Task: estimate the ωB97M-V//r2SCAN+rVV10 result for InCl₃ on Si(111) terminated by one H atom per surface Si atom (non-dissociative adsorption, θ = 0.87 nm⁻²) (remark: not checked against measurements; counts from the monomer, though the vapour can be largely dimers).
Answer: ΔE_ads (negative means binding) -0.62 eV

Task: estimate the RPBE-D3//r2SCAN+rVV10 result for AlCl₃ on Ge(100)-(2×1) where every dimer carries one SH on one atom and one H on the other, the SH always on the same side of the row (non-dissociative adsorption, θ = 0.78 nm⁻²) (remark: not checked against measurements; counts from the monomer, though the vapour can be largely dimers).
Answer: ΔE_ads (negative means binding) -1.26 eV

Task: estimate the rev-vdW-DF2 result for PhEt adsorbed on Mo(110) precovered with 8.0 O per nm² (1.12 nm² cell, PhEt: ethylbenzene) (remark: this method missed its lab check on clean surfaces; the layer rearranges into a higher form than its reference, and a lower one may exist).
Answer: binding energy to the surface (negative if bound) -2.13 eV and E_ads − E_ads(clean surface), positive if weaker 0.52 eV

Task: estimate the rev-vdW-DF2 result for HCN on Si-terminated HfSi(210) (b < c < a setting) (remark: this method missed its lab check).
Answer: binding energy to the surface (negative if bound) -1.78 eV and formation energy w.r.t. CH₄(g) + NH₃(g) + H₂(g) 1.43 eV

Q: What does r2SCAN+rVV10 give for CF₄ bound to hydroxylated bixbyite-phase Y₂O₃(111), areal density of bridging OH 3.1/nm² (non-dissociative adsorption, θ = 0.52 nm⁻²) (remark: not checked against measurements)?
A: The ΔE_ads (negative means binding) is -0.40 eV.

Q: What does RPBE//rev-vdW-DF2 give for H₂ on Rh(111) with 11.9 preadsorbed O atoms per nm² (A = 1.01 nm²) (remark: the same calculation in rev-vdW-DF2 missed its lab check on clean surfaces)?
A: The binding energy to the surface (negative if bound) is 0.11 eV.

Q: What does r2SCAN+rVV10 give for HBr adsorbed on hydroxylated monoclinic HfO2(001), with 7.6 bridging OH per nm² (coverage 0.95 per nm², intact) (remark: not checked against measurements; at best metastable, as a reacted form is lower in r2SCAN+rVV10)?
A: The ΔE_ads (negative means binding) is -0.40 eV.

Task: estimate the rev-vdW-DF2 result for SiF₃N(CH₃)₂ adsorbed on δ-Ni₂Si(100) (b < a < c setting) with Ni termination (remark: this method missed its lab check).
Answer: binding energy to the surface (negative if bound) -1.10 eV and ΔE_form against gas-phase CH₄, NH₃, SiH₄, HF and H₂ -3.67 eV

Q: What does HSE06-D3//r2SCAN+rVV10 give for hexafluorobutadiene adsorbed on bare Cu2O(111) (non-dissociative adsorption, θ = 0.81 nm⁻²) (remark: not checked against measurements; the surface is metastable, as it has a lower form; a bond of the surface opens)?
A: The ΔE_ads (negative means binding) is -2.27 eV.

Q: What does r2SCAN+rVV10 give for diethylzinc on clean Al(111) (non-dissociative adsorption, θ = 0.91 nm⁻²) (remark: this method missed its lab check; at best metastable, as a reacted form is lower in r2SCAN+rVV10)?
A: The ΔE_ads (negative means binding) is -0.76 eV.

Task: estimate the optB88-vdW//rev-vdW-DF2 result for SiF₄ adsorbed on the Ru(0001) surface (remark: the same calculation in rev-vdW-DF2 missed its lab check).
Answer: binding energy to the surface (negative if bound) -0.30 eV and formation energy w.r.t. HF(g) + SiH₄(g) + H₂(g) -5.65 eV

Q: What does rev-vdW-DF2 give for CH₄ adsorbed on the Cu(111) surface (remark: this method missed its lab check)?
A: The binding energy to the surface (negative if bound) is -0.12 eV.